{"compound": "Ta3NbRu2", "space_group": "Amm2", "method": "LDA", "energy of mixing from Ta2Ru and Nb2Ru in the I4/mmm structure [meV/atom]": -0.989}
{"compound": "orthorhombic NbRuTa", "space_group": "Fmm2, orthorhombic", "method": "RPA@r2SCAN", "energy of mixing from Ta2Ru and Nb2Ru in the I4/mmm structure [meV/atom]": -1.920}